GaAs–Hg$_{0.1875}$Zn$_{0.8125}$S$_{0.5}$Se$_{0.5}$ heterointerface, (110) orientation, at the in-plane lattice constant of GaAs
functional: HSE06 with spin–orbit coupling
remark: this method failed a lab check: barrier for electrons
barrier height for electrons going from GaAs to Hg$_{0.1875}$Zn$_{0.8125}$S$_{0.5}$Se$_{0.5}$: -0.300 eV

In$_{0.25}$Al$_{0.4375}$Ga$_{0.3125}$Sb–InAlSb (In fraction 0.3125) heterointerface, (001) orientation, at the in-plane lattice constant of GaSb
functional: HSE06 with spin–orbit coupling
barrier height for electrons going from In$_{0.25}$Al$_{0.4375}$Ga$_{0.3125}$Sb to In$_{0.3125}$Al$_{0.6875}$Sb: 0.084 eV
barrier height for holes going from In$_{0.25}$Al$_{0.4375}$Ga$_{0.3125}$Sb to In$_{0.3125}$Al$_{0.6875}$Sb: 0.090 eV
computed energy gap of In$_{0.25}$Al$_{0.4375}$Ga$_{0.3125}$Sb: 1.046 eV
computed energy gap of In$_{0.3125}$Al$_{0.6875}$Sb: 1.220 eV